Simulation summary

| crystal | space group | system | method | remark | result | measured |
|---|---|---|---|---|---|---|
| AgZr₂(001) | I4/mmm | slab thickness = 11.9 Å | r2SCAN | - | WF 3.78 eV | - |
| CoNiSi4 | C2/m | (001) surface, 6.4 Å film | PBEsol | - | WF 4.99 eV | - |
| WO₃ | P4/mmm | neutral oxygen self-interstitial, 32-atom simulation cell, +2% equibiaxial strain parallel to (001) | PBEsol | doubtful: the moment doesn't fit the electron count, so bands are partly filled on this k-mesh | net spin magnetisation per cell 2.178 μB; largest local magnetic moment (spin contribution) 1.552 μB | - |
| alpha-WB | I41/amd | (110) surface, 6.7 Å film | r2SCAN | - | WF 4.61 eV | - |
| Al₂InSb₃(11-20) | P3m1 | slab thickness = 9.0 Å | CHGNet 0.3.0 (machine-learned potential) | - | specific surface energy 0.25 J m-2 | - |
| AlIn₂YO₆ | R3 | neutral oxygen monovacancy (site 2 of 2), 40 atoms per supercell, pure elements as reference | MACE-MPA-0 (machine-learned potential) | - | formation energy E_f 4.74 eV | - |
| IrNiSi2 | Pmc21 | (010) surface, 6.0 Å film | PBE | - | mean nearest-neighbor separation 2.300 angstrom; vertical distance between the film's topmost and bottommost nuclei 4.869 angstrom; minimum atomic pair distance r_min 2.299 angstrom | - |
| ordered Sc₀.₆In₀.₄N(110) | I4/mmm | slab thickness = 4.5 Å | LDA | - | electron affinity (EA) 3.88 eV | - |
| VO₂ | - | (100)-oriented film, around 11 angstroms thick, outermost oxygen swapped out for sulfur | PBE | - | WF 5.80 eV | - |
| B2 RhFe(110) | - | slab thickness = 17.0 Å | PBE | - | mean nearest-neighbor separation 2.578 angstrom; vertical distance between the film's topmost and bottommost nuclei 14.98 angstrom; minimum atomic pair distance r_min 2.508 angstrom | - |
| Y3Sc2InN6 | - | (010) film, about 7 Å thick ({110} on the underlying tetragonal axes), with Al for the outermost Y | PBE | - | VBM depth below vacuum 4.66 eV | - |
| VTaC(11-20) | P3m1 | slab thickness = 7.5 Å | r2SCAN | - | D(E) averaged from about 0.2 eV below to about 0.2 eV above E_F 0.694 states/eV per atom | - |
| InNi₂La₂(101) | P4/mbm | slab thickness = 5.2 Å | r2SCAN | doubtful: it includes the strain energy of another functional's geometry | specific surface energy 0.98 J m-2 | - |
| YB₆ | Pm-3m | neutral boron monovacancy, boron-rich, 28 atoms/cell | PET-OMat-S (machine-learned potential) | - | formation energy E_f 2.68 eV | - |
| In4S5Se | C2 | (100) surface, 9.7 Å film | PBE | - | VBM depth below vacuum 5.99 eV | - |
| Y₂O₃(010) | Pccn | slab thickness = 18.2 Å | PBE | - | calculated bandgap energy 2.08 eV | bulk Y2O3 (Ia-3): band gap = 5.6 eV (approximate) |